First-principles data

Calculations on the reaction MoF5* + Si* → MoF4* + SiF* on Si-terminated hexagonal MoSi2(10-11) with rev-vdW-DF2 (remark: the surface itself rearranges; further bonds break past the saddle) yield a Mo-F distance in the transition state (breaking bond) of 2.31 Å, a F-Si distance in the transition state (forming bond) of 1.77 Å, a magnitude of the transition state's imaginary frequency (rigid slab) of 27 cm-1, a net Bader charge on the adsorbate in the transition state of -1.53 e and a zero-point correction to the forward barrier of -0.02 eV.